Calculated properties

r²SCAN predicts that a neutral Pt monovacancy (V_Pt) in Mg24Pt16Zn9 intermetallic [R3m] (Pt-rich) has a defect formation energy of 0.8 eV.
r²SCAN predicts that Li3Ti3Mo4Si4N16 [P-3m1] has a volumetric mass density of 4.89 g/cc, an energy relative to competing phases of 48 meV atom⁻¹, an atomisation energy per atom of 5.69 eV/atom and an electronic density of states at the Fermi level N(EF) of 0.16 per eV per atom.
r²SCAN+rVV10 gives EuGe15SiTe31 [P1] a ΔHf of -0.1 eV/atom.
HSE06 predicts that ScOI [P6cc] has a net spin moment of 0.0 μB/atom.
r²SCAN predicts that Ac2Si2S7 [P21/c] has a ΔHf of -1.6 eV/atom.
r²SCAN gives the strontium oxide Sr8O [Fm-3m] a site magnetic moment (max.) of 0.15 μ_B, a saturation magnetisation μ_0M_s of 0.00 T and a modulus of the electron spin polarization P(EF) of 0.00 %.
r²SCAN predicts that YZr2NbSnC3 [P6_3mc] has a volumetric mass density of 6.86 g/cc, an atomisation energy per atom of 6.81 eV/atom and an electronic density of states at the Fermi level N(EF) of 0.28 per eV per atom.
r²SCAN gives Li5Ta6Se12 [Pnnm] a net spin moment of 0.0 μB/atom.
HSEsol gives the thallium tin oxide Tl2Sn2O7 [Fd-3m] a net spin moment of 0.0 μB/atom.
HSE06 gives ordered AlSb0.5P0.5 [P-4m2] a theoretical minimum vertical gap between the valence and conduction bands of 1.22 eV and a theoretical band-gap energy (incl. SOC) of 1.04 eV.
When TiO2 (rutile, P42/mnm) is measured, the cohesive energy is 6.5805 eV per atom (0 K). When TiO2 (tetragonal) is measured, the density is 4.24 g/cm³ (X-ray). r²SCAN gives the titanium oxide TiO2 [Pbca] a volumetric mass density of 4.60 g/cc and an atomisation energy per atom of 6.73 eV/atom.
r²SCAN+rVV10 gives LiSn2O3(OH)3 [Cm] a bulk modulus B of 85 GPa.
r²SCAN+rVV10 predicts that La2HfTe4Se [Pnma] has a bulk modulus B of 59 GPa.
PBEsol gives the (111) surface plane of CrB-type MnB a surface energy σ of 2.9 J/m^2.
r²SCAN predicts that Mn3Rh2Ir2 intermetallic [I4/mmm] has a site magnetic moment (max.) of 3.51 μ_B, a saturation magnetisation μ_0M_s of 0.00 T, a modulus of the electron spin polarization P(EF) of 0.00 % and an energy change from FM to the most stable non-FM ordering of -206 meV per magnetic atom.
r²SCAN gives the strontium lead iridium oxide Sr5PbIr4O18 [P1] a volumetric mass density of 6.87 g/cc, an energy relative to competing phases of 27 meV atom⁻¹ and an atomisation energy per atom of 4.99 eV/atom.